First-principles data

(101) face of alpha-cristobalite SiO2 carrying 4.9 hydroxyls per square nanometre as single silanols, C atom (in C16H41N4Nb; bonded to N and 3 C) of reacted Nb(NtBu)(NEt2)3 (turned into C16H41N4Nb (with H2 from the slab, on O)), coverage 0.61 per nm² | r2SCAN on r2SCAN+rVV10 geometries (remark: other products may be lower) | Bader charge on C in the ground state: 0.42 e | QTAIM charge of C in the presence of the core hole, including the hole's charge: -0.67 e | Bader electrons gained by the adsorbate upon core-hole creation (overestimates the charge transfer): 0.10